DFT results

Compound & Symmetry & Case & Functional & Result \\
\hline
ordered Cs0.25Rb0.75Cl & Im-3m, No. 229 & - & PBEsol & mass per unit volume 3.595 g/cc; mean NN distance 3.415 Å; lattice constant a 7.887 Å; average nearest-neighbor distance around Rb (CN = 8) 3.415 Å; average nearest-neighbor distance around Cs (CN = 8) 3.415 Å \\
HgCd2STe2 & Imm2, No. 44 & (010)-oriented surface, film thickness 8.9 Å & LDA & surface energy γ 0.32 J/m² \\